DFT results

Calculations on Na<sub>2</sub>PbGeTe<sub>2</sub>Se<sub>2</sub> [Fmm2, orthorhombic] with B1WC (remark: doubtful: it includes the strain energy of another functional's geometry) yield an E<sub>mix</sub> (ref. Na<sub>2</sub>PbGeSe<sub>4</sub> and Na<sub>2</sub>PbGeTe<sub>4</sub>, both Cm) of 1.467 meV atom⁻¹.